Simulation summary

1T-PtSe2 [P-3m1], sheet, 1 layer | optB88-vdW | electron affinity χ: 4.46 eV
orthorhombic CdSb [Pbca], (010) surface plane, 8.4 Å film | DFT (r2SCAN) | electron affinity χ: 3.71 eV
antifluorite K2Se [Fm-3m], (111) surface, 12.9 Å film | DFT (PBE) | electron affinity χ: 1.21 eV
GaInS2, sheet | RPBE | electron affinity χ: 4.08 eV
CuPt-ordered Ga2PAs [R3m], (11-20) surface plane, 6.0 Å film | WC | electron affinity χ: 4.94 eV
In3Al2GaN6 [Cm], (010) surface, 5.0 Å film | DFT (PBEsol) | electron affinity χ: 4.49 eV
MnWO4 [P2/c], (001) surface, 5.0 Å film | DFT (PBEsol) | electron affinity χ: 4.18 eV
tetragonal PbSnS2 [P4/mmm], (110) surface plane, 11.8 Å film | DFT (LDA) | electron affinity χ: 3.56 eV